Calculated properties

Compound	System	Theory	Remark	Result
freestanding (101̄0)-oriented α-Ga₂O₃ (corundum structure, R3̄c) film 13 cation layers thick	indexed with a = 5.0 Å, b = 5.0 Å, c = 13.4 Å, no adsorbates	r2SCAN+rVV10	not checked against measurements	mean cation–anion bond length in cation layer 1 (numbered from the surface, average of the two faces) 1.862 Å; mean cation–anion bond length in cation layer 2 (numbered from the surface, average of the two faces) 1.993 Å; mean cation–anion bond length in cation layer 3 (numbered from the surface, average of the two faces) 1.972 Å; mean cation–anion bond length in cation layer 4 (numbered from the surface, average of the two faces) 1.985 Å; mean cation–anion bond length in cation layer 5 (numbered from the surface, average of the two faces) 1.982 Å; mean cation–anion bond length in cation layer 6 (numbered from the surface, average of the two faces) 1.985 Å
free-standing (111) slab of polar orthorhombic (Pca21) HfO₂ with 3 cation layers	top and bottom surfaces each losing 4 O per 45 Å² cell and gaining 2 F per O lost, polar direction c	r2SCAN+rVV10	not checked against measurements; it may have no barrier to the lower form; only metastable	mean nearest-neighbor cation–anion distance in cation layer 1 from the polarization's positive face 2.088 Å; mean nearest-neighbor cation–anion distance in cation layer 2 from the polarization's positive face 2.121 Å; mean nearest-neighbor cation–anion distance in cation layer 3 from the polarization's positive face 2.090 Å
a free-standing (001) film of 4 cation layers cut from polar orthorhombic (Pca21) Hf0.5Zr0.5O2	polar axis c, Hf and Zr in alternate planes, with 2 H2O taken up on each face per 26 Å² cell	r2SCAN+rVV10	not checked against measurements; it may have no barrier to the lower form; only metastable	mean nearest-neighbor cation–anion distance in cation layer 1 from the polarization's positive face 2.132 Å; mean nearest-neighbor cation–anion distance in cation layer 2 from the polarization's positive face 2.131 Å; mean nearest-neighbor cation–anion distance in cation layer 3 from the polarization's positive face 2.123 Å; mean nearest-neighbor cation–anion distance in cation layer 4 from the polarization's positive face 2.131 Å